Task: estimate the r²SCAN+rVV10 result for Pb₃Sb₂Te₆ (space group P2/m, no. 10).
Answer: formation energy per atom -0.3 eV per atom

Task: estimate the rev-vdW-DF2 result for Cs2AuCl4 (space group P-1).
Answer: formation energy per atom -1.4 eV per atom

Q: What does GGA-PBEsol give for La4Si2PSe2 (space group P-3m1)?
A: The net spin moment is 0.0 μ_B/atom.

Q: What does anisotropic Eliashberg theory in r²SCAN give for TiGeSi (space group Cmcm, no. 63)?
A: The r2SCAN superconducting critical temperature from the anisotropic Eliashberg equations is 0.0 K.

Q: What does r²SCAN, averaged at 300 K give for BaMgSnS4 (space group I-4)?
A: The average hole effective mass is 1.36 mₑ.

Task: estimate the r²SCAN result for Zr₄SBr₂ (space group R3m, no. 160).
Answer: formation energy per atom -1.2 eV per atom

Task: estimate the r²SCAN+rVV10 result for HfNiS₂ (space group R3m, no. 160).
Answer: formation energy per atom -1.2 eV per atom

Q: What does HSE give for Al₃SiCN₃ (space group Pmn2₁, no. 31)?
A: The calculated min. direct gap is 4.76 eV.